Simulation summary

With LAK on r2SCAN geometries, we obtain for an In atom (bonded to 5 O; 2.57 Å from the defect) at interstitial H (charge +1; as a hydroxyl; nearest metals Ga at 2.4 Å, In at 2.6 Å, Zn at 3.2 Å, Zn at 3.4 Å and Ga at 3.8 Å) in amorphous InGaZnO4 of low density (5.24 g/cm³) (remark: such values missed their lab check, which had only other elements; a learned potential made the glass; the structure isn't a minimum in HSE06) a ¹¹⁵In NMR quadrupolar coupling parameter C_Q of 94 MHz.